Simulation summary

At the DFT-r2SCAN level, the (110) surface of Sc5Pd4Pt5ZnSn4 in I-4 shows an E$_{vac}$ − E$_F$ of 4.0 eV.
At the DFT-r2SCAN level, Ta$_2$IrAl$_3$ in Pm, No. 6 shows a current spin polarisation (positive for majority spin) of 0.00 %, a smallest principal plasma frequency of 1.31 eV, a maximum plasma frequency over all directions of 1.62 eV, a product of bulk resistivity and electron mean free path of 39.7 10⁻¹⁶ Ω m², a product of bulk resistivity and mean free path along the most favourable axis of 33.5 10⁻¹⁶ Ω m² and a worst-axis ρλ product of 49.2 10⁻¹⁶ Ω m².
At the DFT-r2SCAN level, the (001) surface of Ca2CrO4 in Pbam shows an E$_{vac}$ − E$_F$ of 4.2 eV.
According to r2SCAN+rVV10, RbGe4Nb16Te16 in C2/m has a D$_{calc}$ of 6.42 g/cm^3, a signed distance to the hull of all other phases (positive above) of -11 meV per atom, a cohesive energy of 5.10 eV per atom and a DOS at the Fermi level of 0.11 per eV per atom.
According to DFT-HSE06, Tl$_2$ZnSiS$_4$ in I$\bar{4}$, No. 82 has a theoretical minimum vertical gap between the valence and conduction bands of 3.05 eV.
According to DFT-r2SCAN, MgZnAl4O8 in F-43m has a D$_{calc}$ of 4.10 g/cm^3, a signed distance to the hull of all other phases (positive above) of -1 meV per atom and a cohesive energy of 5.95 eV per atom.
At the r2SCAN0 level, ZnSc2O4 in Fd-3m shows a theoretical band gap of 6.1 eV.
According to DFT-r2SCAN, YV31C31H in C2/m has a volume of 9 Å³ per atom.